Computed values

| formula | space group | method | V/N [A^3/atom] |
|---|---|---|---|
| Ru2NiAl3 | P-3m1, No. 164 | vdW-DF3-opt2 | 12.9 |